Calculated properties

formula	symmetry	system	method	remark	calculated E_gap [eV]
Ca3SbBr3	Pm-3m, cubic	-	TASK	-	2.82
W3MoS3Se5	P3m1	+2% biaxial strain in the (0001) plane	GFN1-xTB (tight binding)	doubtful: it relaxed to a cell whose proportions differ from the given one's by over 8%	0.54
Hg2ZnSeTe2	Imm2	-2.4% uniaxial strain along [100]	SOGGA11	-	0.29
AlGaScN3	P3m1, trigonal	under biaxial strain of +0.75% in the (0001) plane	DFT-HSE06	-	2.54
MgPb4TeSe4	I4/m, tetragonal	-	DFT-HSE06	-	1.34
half-Heusler ZrIrAs	F-43m	-	r2SCAN0	-	2.05
Ga5P2As2Sb	Imm2, orthorhombic	-	DFT-PBEsol	-	0.43
Mg6Ti2NbPb3	C2/m	-	DFT-PBEsol	-	0.00